Computed values

| crystal | space group | method | V$_{zz}$ at the Au nucleus [×10²¹ V/m²] | η of the EFG at Au | modulus of the gold nuclear quadrupole coupling e²Qq/h [MHz] | maximum gold nuclear quadrupole resonance (NQR) frequency [MHz] |
|---|---|---|---|---|---|---|
| Mg$_6$AuIn$_3$ | P2$_1$/m, no. 11 | DFT (r2SCAN) | 6.87 | 0.29 | 90.8 | 46.1 |